First-principles data

the reaction SiCl3N(C(CH3)(NCH(CH3)2))(CH(CH3)2)* → SiCl2N(C(CH3)(NCH(CH3)2))(CH(CH3)2)* + Cl* on Co/Si-terminated CoSi(100) was studied in harmonic transition-state theory on r2SCAN+rVV10//rev-vdW-DF2 (remark: the same calculation in rev-vdW-DF2 missed its lab check on barriers; the slab's lower magnetic state isn't used), where its log10(k_rev/s⁻¹) at 300 °C, per site at unit coverages equals -7.0 and its log10 of the fraction of gas-phase collisions with the surface that lead to reaction at 300 °C equals -1.3.
Within r2SCAN-D4/SMD//B3LYP-D4 with no outer waters and a literature proton hydration energy, the aqueous half-reaction [RuF4(H2O)2] + e⁻ ⇌ [RuF4(H2O)2]⁻ (remark: the same calculation in ωB97M-V/SMD missed its lab check; the method's mean absolute error on like measurements is 0.26 V) is found to have a standard redox potential (vs. SHE) of 0.06 V.
A vacancy of B next to a vacancy of N in h-BN in P63/mmc (at the measured lattice, charge -1, spin 1/2, about C2v symmetry, nucleus: N with 2 B at 1.39 to 1.40 Å, with the most spin, mean of 2 alike) was studied in PBEsol on HSE06 geometries, where its a_iso(¹⁴N) equals 95.7 MHz, its dipolar hyperfine coupling T of ¹⁴N (A∥ = A_iso + 2T) equals 20.6 MHz and its N↑ − N↓ in the atom's Voronoi cell equals 0.427 electrons.
Within RPBE//rev-vdW-DF2, MoH2Cp2 adsorbed on Mo(110) precovered with 1.7 (Cp) per nm² (1.75 nm² cell) (remark: the same calculation in rev-vdW-DF2 missed its lab check on clean surfaces) is found to have a surface binding energy of the adsorbate, Eb (negative if bound) of -1.31 eV.